DFT results

compound; symmetry; system; method; remark; result
amorphous InGaZnO₄ quenched at 3 K/ps; -; O atom (neighbours Zn at 2.03 Å (which has 5 O), In at 2.11 Å (5 O), In at 2.19 Å (6 O), Zn at 2.21 Å (5 O)), defect-free, quenched sample 5; HSE06 ΔSCF on r2SCAN geometries; "not checked against measurements; a learned potential made the glass"; EB(O 1s) − ⟨EB(O 1s, defect-free film)⟩ -0.83 eV
short-circuited capacitor of tetragonal P42/nmc ZrO₂(100) with Si-terminated CoSi₂(001) electrodes; -; 8 cation planes thick, clamped to the polar phase's lattice, pseudocubic indices, fourfold axis in the plane along the polar phase's long axis, fluorite-type CoSi2 strained to fit the film, abrupt single-domain model; RPBE on r2SCAN+rVV10 geometries; "not checked against measurements; the film's middle turned polar"; electric field across the film thickness (magnitude) 0.1 MV/cm
Si(111), with one H on each top Si atom; -; band of the Si-H stretch of SiH bonded to three Si (5 modes per cell) at the reacting site before the step Si-H* + Hf(NEtMe)4 → Si-Hf(NEtMe)3* + HNEtMe, 1.2 nm² cell; GGA-PBEsol; -; average length of the bonds undergoing the stretching vibration 1.509 angstrom
amorphous SiO₂ with a free OH surface concentration of 1.4 × 10¹⁴ cm⁻²; -; one impact of a neutral 25 eV H atom, incident along the normal, aimed at a point 0.1 Å from the highest Si atom, on a line that passes 1.28 Å from O at the top and 1.96 Å from H 0.1 Å above the top, slab at 0 K, at the moment of the greatest force on the projectile; r2SCAN+rVV10 on r2SCAN geometries; "not checked against measurements; the pseudopotentials make the closest collision's repulsion too low; one trajectory, not a mean; a learned potential made the glass"; potential energy relative to the slab at rest and the projectile at infinity 23.67 eV
WF₂Cl₃⁻(g) → WF₂Cl₂⁻(g) + Cl(g); -; -; ωB97M-V//ωB97X-D3(BJ); not checked against measurements; energy of dissociation at 0 K 3.86 eV
amorphous In-Zn oxide (In:Zn = 1:1); -; "O atom (bonded to 2 In and 2 Zn; 2.61 Å from the defect) at an O vacancy (charge +2; the missing O was bonded to 1 In and 3 Zn; nearest metals Zn at 2.3 Å, Zn at 2.3 Å, Zn at 2.5 Å, In at 2.5 Å and Zn at 3.0 Å)"; LAK on r2SCAN geometries; "such values missed their lab check; a learned potential made the glass"; oxygen-17 quadrupolar coupling C_Q 3.00 MHz
F/a-Al₂O₃ at 7.2 F atoms nm⁻²; -; "C atom (bonded to 3 H and N; one of 6 alike) of intact adsorbed SiH(NMe2)3, coverage 0.90 per nm²"; r2SCAN+rVV10; "one small patch, and a learned potential made the glass; the surface is metastable, as it has a lower form"; "d_min(C–H) 1.09 angstrom; longest C-H bond distance 1.10 angstrom; r(C-N) 1.46 angstrom; vertical position with respect to the top non-H surface atom prior to adsorption 1.0 angstrom"
gas-phase reaction GeMe3(NHtBu) → GeMe3(NH2) + Me2C=CH2; -; -; r2SCAN-D4//PBE0-D3(BJ); not checked against measurements; one-step enthalpy of the transition state relative to the reactants at 298 K 261.9 kJ mol⁻¹
zinc blende gallium(III) antimonide; F-43m; Si substituting for Sb (Si_Sb), charge -1, no free-carrier scattering, 1e20 defects/cm³; HSE06 (partly with r2SCAN force constants) + T-matrix and Boltzmann transport; "the same calculation in r2SCAN missed its lab check on dopants that give free carriers; the defect's scattering is probably a little low"; "relative decrease in lattice thermal conductivity κL at 300 K 27 %; Δ(1/κ) at 300 K 9.1 m K/kW"
carbon; Fd-3m; Co at a substitutional site (Co_C), charge +1, no free-carrier scattering, 1e20 defects/cm³; r2SCAN + T-matrix and Boltzmann transport; this method missed its lab check on dopants that give free carriers; "mode-averaged phonon scattering rate at 4 THz due solely to defect-induced mass disorder 0.83 ns⁻¹; mode-averaged phonon scattering rate at 6 THz due solely to defect-induced mass disorder 6.3 ns⁻¹; mode-averaged phonon scattering rate at 8 THz due solely to defect-induced mass disorder 42 ns⁻¹; mode-averaged phonon scattering rate at 12 THz due solely to defect-induced mass disorder 350 ns⁻¹; mode-averaged phonon scattering rate at 16 THz due solely to defect-induced mass disorder 86 ns⁻¹; mode-averaged phonon scattering rate at 24 THz due solely to defect-induced mass disorder 74 ns⁻¹"
rock-salt AlN co-doped with 8.33 at.% Ca and 8.33 at.% Hf (cation basis); -; stress-free, one quasi-random Al40Ca4Hf4N48 cell; HSE06 on r2SCAN+rVV10 geometries; this method missed its lab check; calculated VBM–CBM gap (counting any defect levels) 3.40 eV
Al(N(CH3)2) adsorbed on Al-terminated RuAl(100); -; -; RPBE//rev-vdW-DF2; the same calculation in rev-vdW-DF2 missed its lab check; formation energy relative to Al(s), CH₄(g), NH₃(g) and H₂(g) 2.25 eV
the gas-phase dissociation Ta(CH2Ph)Cl4⁻ → Ta(CH2Ph)Cl3 + Cl⁻; -; -; ωB97M-V//ωB97X-D3(BJ); not checked against measurements; energy of dissociation at 0 K 2.48 eV
magnesium monoxide; Fm-3m; struck Mg lattice atom, bonded to 6 O, 184-atom cell at 0 K, kicked along [-1 -0.15 0.14], 12° from pointing at a bonded neighbour, on a line that passes 0.4 Å from the O atom 2.0 Å ahead, one trajectory after a recoil of 81 eV; RPBE on r2SCAN geometries; not checked against measurements; excess potential energy ΔE_pot over the pristine lattice at the trajectory's highest-energy snapshot 57.76 eV
bare NiSi(010), in the setting Pnma, whose b is the shortest axis; -; "surface Ni atom (bonded to 4 Si, and to Cl of the adsorbate; 0.2 Å above the adsorbate-free surface's top heavy atom) beside reacted TaCl5 (split into Cl3Ta (on Ni and Si) and 2 × Cl (on Si)), coverage 0.89 per nm²"; PBEsol ΔSCF on r2SCAN+rVV10 geometries; "its lab check passed, but had no case like this; the thin slab distorts; the surface is metastable, as it has a lower form; other products may be lower"; ΔEB(Ni 2p3/2) relative to the substrate line -0.81 eV
monoclinic (P21/c) HfO2 with Sr on 9.38% of the cation sites and compensating vacancies on 4.69% of the O sites; -; stress-free, one quasi-random Hf29Sr3O61 cell; GGA-PBEsol; -; "mean strain-clamped static permittivity, electronic plus ionic 18.1; lowest principal clamped static permittivity ε^S 15.7; median principal value of the static relative permittivity tensor, constant strain 18.7; largest principal static dielectric constant at fixed strain 19.9"